First-principles data

TiAu2 in I4/mmm, #139, point defect Mn(Ti), 1/9 substitution / r2SCAN meta-GGA / lattice constant a 3.437 Å / lattice constant c 8.565 Å / mean distance from the doped site to its 10 nearest neighbours 2.827 Å / change in volume per atom -0.070 %
Co7Ga3 in C2/m, #12 / GGA-PBEsol / lattice constant a 11.63 Å / lattice constant b 4.030 Å / lattice constant c 4.881 Å / density 9.294 g/cm³ / mean distance to the nearest neighbour 2.387 Å / β of the conventional cell 103.9 °